First-principles data

Formula  Space group  Functional  Result
Zr3Co2Sn3  Cmcm  r2SCAN  field gradient Vzz (Co) -5.03 ×10²¹ V/m²; field gradient's asymmetry (Co) 0.58; quadrupole coupling size (Co) 51.1 MHz; highest NQR line (Co) 10.6 MHz
AgCu(BF4)2  P-3m1  r2SCAN shifted to the HSE06 gap  refractive index at long wavelengths 1.41; electronic permittivity 1.99; refractive index at 589 nm 1.42; birefringence at long wavelengths 0.002; birefringence at 589 nm 0.002; Abbe number 76
CoNiSi4  R-3m  r2SCAN  elastic constant (C11) 325 GPa; elastic constant (C12) 131 GPa; elastic constant (C13) 109 GPa; elastic constant (C33) 347 GPa; elastic constant (C44) 76.5 GPa; elastic constant (C14) -28.3 GPa
RaTi(PO4)2  C2/m  r2SCAN shifted to the HSE06 gap  refractive index at 589 nm (at 23° from c) 1.79; refractive index at 589 nm (along b) 1.80; refractive index at 589 nm (at 27° from a) 1.85
La2Pd6B  P-3m1  r2SCAN  unscreened plasma energy of free electrons 3.34 eV; least unscreened plasma energy over polarisations 3.08 eV; lowest plasmon 9.83 eV; sunlight absorbed by an opaque piece 51 %; daylight through a 10 nm film 23 %; width of hyperbolic range 0.00 eV
Ca2PdGa3Al4  P-4m2  r2SCAN  reflectance (450 nm) 59 %; reflectance (550 nm) 57 %; reflectance (633 nm) 49 %; reflectance (650 nm) 48 %
CdSiTeO6  P-31c  r2SCAN shifted to the HSE06 gap  refractive index at long wavelengths 1.86; electronic permittivity 3.47; refractive index at 589 nm 1.89; birefringence at long wavelengths 0.073; birefringence at 589 nm 0.077; Abbe number 45
YPd2Au5  Pbam  r2SCAN  absorption of a small sphere in water (400 to 700 nm) 19 μm²/μm³; absorption of a small sphere in water (700 to 1350 nm) 4.9 μm²/μm³